Calculated properties

When a neutral missing molybdenum atom (site 2 of 4) in intermetallic Mo15Co in Pm-3m (32 atoms per supercell) is calculated with DFT (PBEsol) (remark: doubtful), the net spin magnetic moment per cell is 3.004 μB. When a neutral P vacancy (next to 1 Ga and 3 In) in In2Ga4P3Sb3 in P3m1 (48-atom cell) is calculated with DFT-LDA (remark: doubtful), the net spin magnetic moment per cell is 0.001 μB and the largest on-site spin moment is 0.000 μB. We ran GAM on cobalt on the iron site (site 2 of 2) in FeSi2 (iron silicide) in Cmce (site fraction 1/8) (remark: doubtful) and found that its net spin magnetic moment per cell is 0.230 μB and its largest on-site spin moment is 0.079 μB. When a neutral missing bromine atom (site 2 of 2) in Cs4HClBr2 in P2/m (32 atoms per supercell) is calculated with DFT (PBEsol), the net spin magnetic moment per cell is 1 μB and the largest on-site spin moment is 0.018 μB.